| Formula | Symmetry | Theory | Layer thickness between outermost atomic planes [angstrom] | Centre-to-centre layer separation in the crystal [angstrom] | Closest atomic contact between neighboring layers [angstrom] |
|---|---|---|---|---|---|
| PdAs2F12 | P-1 | r2SCAN+rVV10 | 7.04 | 8.00 | 2.85 |